Within r2SCAN+rVV10, a rearranged form of bare β-Si3N4(0001), after adsorbing 4.7 HF per nm² (1.50 nm² cell) (remark: a rebuilt layer, which a real surface needn't reach; from a provisional projection) is found to have an ICOHP(F-Si), mean for added F bonded to 1 Si of -8.88 eV and an ICOBI-derived mean bond order of F–Si bonds formed by added F having 1 Si in the first coordination shell of 0.66.
α-quartz SiO2(10-10) with 7.6 vicinal silanols per nm², after replacing 5.3 OH per nm² by F (1.31 nm² cell) was studied in r2SCAN+rVV10 (remark: from a provisional projection), where its ICOHP(F-Si), mean for added F bonded to 1 Si equals -9.17 eV and its ICOBI-derived mean bond order of F–Si bonds formed by added F having 1 Si in the first coordination shell equals 0.68.